DFT results

With r2SCAN meta-GGA, we obtain for Pd2Pt3Al2 [C2/m] a L* value of 82, a CIELAB red-green coordinate a* of -1, a CIELAB b* (+ yellow, − blue) of 4 and a metric chroma C*ab of 4. Calculations on La2Sb [P4/nmm] with r2SCAN+rVV10 yield a logarithmic volume derivative of the magnetic moment of 0.32 and a bulk modulus −V(∂P/∂V) of 54.2 GPa. With r2SCAN meta-GGA, we obtain for tetragonal Ta3Zn [P4/mmm] a cell volume per atom of 17.0 Å^3/atom. With r2SCAN meta-GGA, we obtain for cubic ScPdAgZn [F-43m] a real part of the dielectric function at 633 nm of -5.2 and an ε2 at 633 nm of 3.4. With r2SCAN+rVV10 shifted to the HSE06 gap, we obtain for triclinic C14H32I4P2Se2 [P-1] a refractive index in the long-wavelength limit of 2.00, an optical dielectric constant of 3.98, a refractive index n (λ = 589 nm) of 2.14, a Δn(λ → ∞) of 0.688, an optical birefringence at 589 nm of 0.957 and an E_onset (direct absorption, α = 1/μm) of 3.31 eV. Calculations on rhombohedral BaAgB9O15 [R3c] with r2SCAN meta-GGA yield an electron occupation of the 4d subshell per silver atom of 9.9, a band center ε_4d − E_VBM of occupied Ag states of -0.73 eV, an electron occupation of the 5p subshell per barium atom of 6.0, a band center ε_5p − E_VBM of occupied Ba states of -10.97 eV, an electron occupation of the 2p subshell per boron atom of 1.1 and a band center ε_2p − E_VBM of occupied B states of -5.70 eV. With r2SCAN meta-GGA, we obtain for monoclinic Ti3CS3 [P2_1/m] a Vzz at the C nucleus of -0.21 ×10²¹ V/m² and a C-site field-gradient asymmetry parameter of 0.79. With r2SCAN meta-GGA, we obtain for orthorhombic WMoB2 [Amm2] an imaginary part of the dielectric constant due to interband transitions at 3 eV of 13 and an imaginary part of the dielectric constant due to interband transitions at 5 eV of 15. With r2SCAN meta-GGA, we obtain for cubic Cr3Co2N [P4_132] an enthalpy of formation of -0.14 eV/atom. Calculations on orthorhombic strontium zirconate [Pnma] with r2SCAN meta-GGA yield a me*[010] of 0.59 m_0, an electron effective mass along the a axis of 0.97 m_0 and an electron mass parallel to the c-axis of 1.0 m_0. Calculations on TiNbCuAu [P4mm] with r2SCAN meta-GGA yield an enthalpy of formation of -0.18 eV/atom. Calculations on Li4HfRuO6 [C2] with r2SCAN meta-GGA yield an average QTAIM atomic volume of Li of 3.0 Å³, an average QTAIM atomic volume of Hf of 9.7 Å³, an average QTAIM atomic volume of Ru of 10.7 Å³ and an average QTAIM atomic volume of O of 13.6 Å³. Calculations on monoclinic Rb3KAs2O5 [Cm] with r2SCAN shifted to the HSE06 gap yield an E_onset (direct absorption, α = 1/μm) of 4.66 eV, a calculated absorption edge offset above Eg of 0.02 eV, an E_onset (direct absorption, α = 10/μm) of 4.73 eV, an α at 589 nm (direct transitions only) of 0.00 per μm and an ideal solar conversion efficiency of a 0.5 micron thick PV cell without phonon-assisted absorption of 0.0 %. With r2SCAN meta-GGA, we obtain for orthorhombic Sr2PtRhN2 [Pmmm] a wavelength of the dip in reflectivity of 550 nm and a reflectivity at the bottom of the spectral dip of 31 %. With r2SCAN meta-GGA, we obtain for monoclinic Cu2Au3Al2 [C2/m] a shortest Cu–Al bond length of 2.57 angstrom and a shortest Au–Al bond length of 2.61 angstrom. Calculations on NiPd2Zn3 [P4/mmm] with r2SCAN meta-GGA yield a bulk elastic modulus of 164 GPa.